Calculated properties

Au (Fm-3m), Pd migration by the vacancy mechanism, path: the lowest for long-range travel, on Au's site, paired with a vacancy of Au | DFT-PBEsol | migration energy 1.09 eV
wurtzite ZnO (P63mc), Na migration by the vacancy mechanism, path: the lowest for long-range travel within one plane, on Zn's site, paired with a vacancy of Zn, charge -3 | DFT-r2SCAN (remark: the pair may not be bound; not checked against measurements) | migration energy 1.16 eV
Si2N2O (Cmc21), Al migration by the interstitial mechanism, path: the lowest for long-range travel along one line, charge +1 | DFT-HSE06 (remark: not checked against measurements) | migration energy 0.57 eV | ΔV_m (> 0 if the migration barrier rises under compression) -1.4 Å3 | strain derivative of the migration barrier for biaxial strain in the (001) plane (tensile positive) -33 meV/% | strain derivative of the migration barrier for uniaxial stress along [100] (tensile strain positive) 16 meV/%
germanium, H diffusing interstitially, path: the lowest for long-range travel, charge +1 | DFT-PBEsol | migration energy 0.45 eV
zirconium mononitride (Fm3̄m), vacancy-mediated migration of Co, on the Zr sublattice, in a pair with one Zr vacancy | PBEsol on r2SCAN geometries (remark: not checked against measurements; activation energies built on it missed their lab check) | migration barrier in all three dimensions 2.65 eV | highest saddle-point energy for solute jumps, relative to the most stable solute–vacancy pair 0.49 eV
diffusion of the Ni vacancy along the Σ7 (321)[-111] symmetric tilt grain boundary in CsCl-type NiAl | DFT-r2SCAN (remark: not checked against measurements) | migration barrier E_m, [1̄11] direction 1.74 eV | migration barrier E_m, [14̄5] direction 1.74 eV | migration barrier along the easiest direction, referenced to bulk -1.05 eV | migration barrier in the easiest direction minus the bulk's, plus the segregation energy -1.14 eV
titanium monosilicide (Pnma), Si-site vacancy (V_Si) | RPBE (remark: the same calculation in r2SCAN missed its lab check on diffusion in compounds) | a-axis diffusion barrier 2.63 eV | activation energy for diffusion along a (formation + migration), stoichiometric crystal at 300 °C 4.72 eV | E_m along b 0.67 eV | b-axis diffusion activation energy, E_f + E_m, stoichiometric crystal at 300 °C 2.76 eV | migration energy along the c axis 2.63 eV | activation enthalpy for diffusion parallel to c, ΔH_f + ΔH_m, at stoichiometry and 300 °C 4.72 eV
β-Si3N4 (P63/m), H migration by the interstitial mechanism, path: the lowest for long-range travel along one line, charge +1 | DFT-HSE06 (remark: not checked against measurements) | migration energy 1.25 eV | ΔV_m (> 0 if the migration barrier rises under compression) -1.0 Å3 | strain derivative of the migration barrier for biaxial strain in the (001) plane (tensile positive) 11 meV/% | smallest signed change in migration barrier per unit tensile strain over all orientations, uniaxial stress along [100] -32 meV/% | upper limit over orientations of the slope of hopping barrier versus tensile strain, uniaxial loading along [100] 36 meV/%
TaSi2 (P6222), Ta on Si's site paired with one Si vacancy | RPBE (remark: the same calculation in r2SCAN missed its lab check on diffusion in compounds) | migration barrier in the basal plane 2.24 eV | E_a for diffusion in the a–b plane, formation energy included, stoichiometric material at 300 °C 5.80 eV | migration energy along the c axis 1.58 eV | activation enthalpy for diffusion parallel to c, ΔH_f + ΔH_m, at stoichiometry and 300 °C 5.14 eV
diffusion of the Si vacancy along the coincidence interface of B20 CoSi(001) with Ti(0001), matched at 6:15 surface cells, rotated by 0°, Ti strained by 3.4% and -0.5% | RPBE (remark: the same calculation in r2SCAN missed its lab check; an idealized interface; metastable, as the host can rebuild around the defect; not relaxed in its magnetic state; the interface was relaxed in a higher electronic state) | migration barrier E_m, [010] direction 1.40 eV
zirconium trialuminide (I4/mmm), native Zr interstitial (Zrᵢ), D0_23 structure | DFT-r2SCAN (remark: this method missed its lab check on diffusion in compounds; its lowest form is Zr on Al's site plus Al interstitial; a lower path may exist) | migration energy along the c axis 4.53 eV | activation enthalpy for diffusion parallel to c, ΔH_f + ΔH_m, at stoichiometry and 300 °C 8.21 eV | saddle-point energy relative to the unreconstructed defect, along c 4.51 eV
copper dialuminide (I4/mcm), vacancy-mediated migration of Mo, on the Al sublattice, in a pair with one Al vacancy | optB86b-vdW on r2SCAN geometries (remark: not checked against measurements; activation energies built on it missed their lab check) | in-plane migration barrier, (110) plane 1.21 eV | upper bound on the 3D migration barrier 2.62 eV | highest saddle-point energy for solute jumps, relative to the most stable solute–vacancy pair 1.21 eV